Simulation summary

At the DD-PBE0 on HSE06 geometries level, Al on Si's site next to interstitial O in diamond cubic Si (space group Fd-3m) (charge 0, spin 1/2, about Cs symmetry, nucleus: Si with 3 Si at 2.32 to 2.35 Å and 1 Al at 2.39 Å, 4.17 Å from the atom with the most spin, mean of 2 alike) (remark: this charge is never the stable one; probably depends on the cell's size; sensitive to the k-mesh; the isotropic part lacks core polarization) shows a ²⁹Si isotropic hyperfine coupling constant of -4.25 MHz and an axial component b of the ²⁹Si hyperfine tensor (A∥ = a + 2b) of -3.93 MHz.